The F–H complex (F(O)–H(i)) in alpha-aluminum oxide [#167] (spin-polarized, total moment 1 μB at charge state +3 and 0 μB at charge state +2, not the lowest-energy structure but a metastable one at charge state +3) was studied in DFT-HSE06 (remark: the pair isn't bound at some charges; from an extrapolated curve; such values missed their lab check), where its relaxation energy (charge +3, from the geometry of charge +2) equals 1.27 eV and its Huang Rhys factor (charge +3, from the geometry of charge +2) equals 19.
An interstitial H atom in cadmium telluride (net magnetization 1 μB (q = 0), 0 μB (q = -1)) was studied in DD-r2SCAN (remark: one charge is never the lowest (negative U); such values missed their lab check), where its relaxation energy (charge 0, from the geometry of charge -1) equals 0.70 eV.
Al on Y's site in cubic Y2O3 [Ia-3] (on the Y site with 6 O neighbours at a mean 2.28 Å, net spin 1 μB at charge +1 and 0 μB at charge 0) was studied in DFT-HSE06 (remark: such values missed their lab check), where its relaxation energy (charge +1, from the geometry of charge 0) equals 1.00 eV, its Huang Rhys factor (charge +1, from the geometry of charge 0) equals 25, its effective phonon energy (charge +1, along the +1/0 configuration coordinate) equals 33 meV, its relaxation energy (charge 0, from the geometry of charge +1) equals 1.27 eV, its Huang Rhys factor (charge 0, from the geometry of charge +1) equals 30 and its effective phonon energy (charge 0, along the +1/0 configuration coordinate) equals 37 meV.
An interstitial Ta atom in gallium nitride (spin-polarized, total moment 1 μB at charge state +2 and 0 μB at charge state +1, not the lowest-energy structure but a metastable one at charge state +2) was studied in DFT-HSE06 (remark: the same atoms are lower as another defect; such values missed their lab check), where its relaxation energy (charge +2, from the geometry of charge +1) equals 0.75 eV, its Huang Rhys factor (charge +2, from the geometry of charge +1) equals 38, its effective phonon energy (charge +2, along the +2/+1 configuration coordinate) equals 17 meV, its relaxation energy (charge +1, from the geometry of charge +2) equals 0.81 eV, its Huang Rhys factor (charge +1, from the geometry of charge +2) equals 38 and its effective phonon energy (charge +1, along the +2/+1 configuration coordinate) equals 18 meV.
A Ga vacancy in gallium antimonide (net magnetization 1 μB (q = -2), 0 μB (q = -3)) was studied in HISS (remark: such values missed their lab check), where its relaxation energy (charge -2, from the geometry of charge -3) equals 0.11 eV, its Huang Rhys factor (charge -2, from the geometry of charge -3) equals 11, its effective phonon energy (charge -2, along the -2/-3 configuration coordinate) equals 9 meV, its relaxation energy (charge -3, from the geometry of charge -2) equals 0.16 eV, its Huang Rhys factor (charge -3, from the geometry of charge -2) equals 15 and its effective phonon energy (charge -3, along the -2/-3 configuration coordinate) equals 11 meV.
The In–Pt complex (In(Si)–Pt(Si)) in silicon (net magnetization 1 μB (q = 0), 0 μB (q = -1)) was studied in DFT-r2SCAN (remark: such values missed their lab check), where its relaxation energy (charge 0, from the geometry of charge -1) equals 0.13 eV, its Huang Rhys factor (charge 0, from the geometry of charge -1) equals 10, its effective phonon energy (charge 0, along the 0/-1 configuration coordinate) equals 12 meV, its relaxation energy (charge -1, from the geometry of charge 0) equals 0.14 eV, its Huang Rhys factor (charge -1, from the geometry of charge 0) equals 11 and its effective phonon energy (charge -1, along the 0/-1 configuration coordinate) equals 13 meV.
Within DFT-HSE06, a substitutional Cu impurity at the B site in cubic boron nitride (net magnetization 3 μB (q = +1), 2 μB (q = 0)) (remark: such values missed their lab check) is found to have a relaxation energy (charge +1, from the geometry of charge 0) of 0.38 eV, a Huang Rhys factor (charge +1, from the geometry of charge 0) of 5.0, an effective phonon energy (charge +1, along the +1/0 configuration coordinate) of 57 meV, a relaxation energy (charge 0, from the geometry of charge +1) of 0.38 eV, a Huang Rhys factor (charge 0, from the geometry of charge +1) of 4.9 and an effective phonon energy (charge 0, along the +1/0 configuration coordinate) of 58 meV.
Within DFT-HSE06, a substitutional Co impurity at the Hf site in zircon-type hafnium silicate (net magnetization 6 μB (q = +1), 5 μB (q = 0)) (remark: the same atoms are lower as another defect; the spin is unsure; from an extrapolated curve; such values missed their lab check) is found to have a relaxation energy (charge +1, from the geometry of charge 0) of 1.06 eV and a Huang Rhys factor (charge +1, from the geometry of charge 0) of 30.
The Ga–H complex (Ga(As)–H(i)) in gallium arsenide (net magnetization 1 μB (q = 0), 0 μB (q = -1)) was studied in DD-r2SCAN (remark: such values missed their lab check), where its relaxation energy (charge 0, from the geometry of charge -1) equals 0.17 eV, its Huang Rhys factor (charge 0, from the geometry of charge -1) equals 9.9, its effective phonon energy (charge 0, along the 0/-1 configuration coordinate) equals 16 meV, its relaxation energy (charge -1, from the geometry of charge 0) equals 0.24 eV, its Huang Rhys factor (charge -1, from the geometry of charge 0) equals 12 and its effective phonon energy (charge -1, along the 0/-1 configuration coordinate) equals 20 meV.
Within r2SCAN with HSE06 band edges, a substitutional Sr impurity at the B site in cubic boron arsenide (remark: unreliable, as a larger cell changes the relaxation energy greatly; this method missed its lab check on levels) is found to have a relaxation energy (hole capture at charge -1) of 0.16 eV and a mean phonon energy (hole capture at charge -1) of 37 meV.
Within HISS, the Sn–vacancy complex (Sn(Ga)–V(In)) in monoclinic IGZO [#10] (cation-ordered structure, In site coordinated by 6 O, average distance 2.19 Å, total magnetic moment 2 μB for q = 0 and 1 μB for q = -1) (remark: one charge is never the lowest (negative U); the same atoms are lower as another defect; such values missed their lab check) is found to have a relaxation energy (charge 0, from the geometry of charge -1) of 1.27 eV, a Huang Rhys factor (charge 0, from the geometry of charge -1) of 40, an effective phonon energy (charge 0, along the 0/-1 configuration coordinate) of 28 meV, a relaxation energy (charge -1, from the geometry of charge 0) of 1.37 eV, a Huang Rhys factor (charge -1, from the geometry of charge 0) of 38 and an effective phonon energy (charge -1, along the 0/-1 configuration coordinate) of 33 meV.
Within DFT-r2SCAN, a substitutional Ni impurity at the Ti site in anatase titanium dioxide [#141] (net magnetization 2 μB (q = +2), 1 μB (q = +1)) (remark: the same atoms are lower as another defect; one charge would lose its carrier to a band; from an extrapolated curve; such values missed their lab check) is found to have a relaxation energy (charge +2, from the geometry of charge +1) of 0.69 eV and a Huang Rhys factor (charge +2, from the geometry of charge +1) of 16.